DFT results

Within r2SCAN meta-GGA, OsTa2V3 in P6_3/mmc is found to have a B0 of 247 GPa.

Within r2SCAN meta-GGA, RbNa3Ag8 in R3m is found to have a B0 of 48 GPa.

FeSc2Tc3 in P6_3/mmc was studied in r2SCAN meta-GGA, where its B0 equals 173 GPa.

CdHg2Se2Te in Cmc2_1 was studied in r2SCAN+rVV10, where its B0 equals 49 GPa.